r²SCAN gives wolframite-type scandium orthotantalate (uniaxially strained by -1.2% along [010]) a cell volume per atom of 11.7 Å³ per atom.
PBEsol predicts that TiAlN2 in R-3m has an electronic DOS in a window of about ±0.2 eV centered on the Fermi energy of 0.323 states/eV per atom and an average band velocity magnitude at EF of 5.075 10⁵ m/s.
B3LYP predicts that Ni2In-type strontium difluoride (at 12 GPa) has a calculated band gap Eg of 9.18 eV.
SOGGA predicts that monoclinic CsInSe2 in C2/c has a hole conductivity effective mass (directional harmonic mean) of 1.087 m_0.